First-principles data

We ran isotropic Eliashberg theory in r²SCAN on LiSc3S4 (space group C2/m) (spin-orbit: if heavy) and found that its T_c from the isotropic Eliashberg equations using r2SCAN with any SOC correction applied is 0.2 K.

We ran isotropic Eliashberg theory in r²SCAN on Pd2In3 (space group P-3m1) and found that its T_c from the isotropic Eliashberg equations using r2SCAN with any SOC correction applied is 0.0 K.

We ran isotropic Eliashberg theory in r²SCAN on Ho3GeSe2 (space group Immm) and found that its T_c from the isotropic Eliashberg equations using r2SCAN with any SOC correction applied is 0.0 K.

We ran isotropic Eliashberg theory in r²SCAN on Cd3Ni2La2 (space group Cmmm) and found that its T_c from the isotropic Eliashberg equations using r2SCAN with any SOC correction applied is 2.1 K.

When C15 Ni2Sc is calculated with isotropic Eliashberg theory in r²SCAN, the T_c from the isotropic Eliashberg equations using r2SCAN with any SOC correction applied is 0.0 K.

When SrCu3Si2 (space group C2/m) is calculated with isotropic Eliashberg theory in r²SCAN, the T_c from the isotropic Eliashberg equations using r2SCAN with any SOC correction applied is 0.8 K.

When Ag5RhMg6 (space group Immm) is calculated with isotropic Eliashberg theory in r²SCAN, the T_c from the isotropic Eliashberg equations using r2SCAN with any SOC correction applied is 0.0 K.

When Rh7Zr4Si6 (space group Im-3m) is calculated with isotropic Eliashberg theory in r²SCAN, the T_c from the isotropic Eliashberg equations using r2SCAN with any SOC correction applied is 0.2 K.

We ran isotropic Eliashberg theory in r²SCAN on Al3Ni2La (space group Cmcm) and found that its T_c from the isotropic Eliashberg equations using r2SCAN with any SOC correction applied is 0.0 K.

When RuNb8 (space group I4/mmm) is calculated with isotropic Eliashberg theory in r²SCAN, the T_c from the isotropic Eliashberg equations using r2SCAN with any SOC correction applied is 5.0 K.

When Ga8Cu3Ca3 (space group Immm) is calculated with isotropic Eliashberg theory in r²SCAN, the T_c from the isotropic Eliashberg equations using r2SCAN with any SOC correction applied is 0.0 K.

We ran isotropic Eliashberg theory in r²SCAN on Al2Cu3Sc (space group P6_3/mmc) and found that its T_c from the isotropic Eliashberg equations using r2SCAN with any SOC correction applied is 0.0 K.

We ran isotropic Eliashberg theory in r²SCAN on Pd5HoAs (space group P4/mmm) and found that its T_c from the isotropic Eliashberg equations using r2SCAN with any SOC correction applied is 0.0 K.